First-principles data

DFT-r2SCAN predicts that CoGeTi (P6̄2m) (remark: doubtful: it relaxed to a cell whose proportions differ from the given one's by over 8%) has a density of states within about 0.2 eV of the Fermi level of 0.513 states/eV per atom, a spin polarisation near the Fermi level of 25.10 % and a largest spin moment on one atom of 1.363 μB.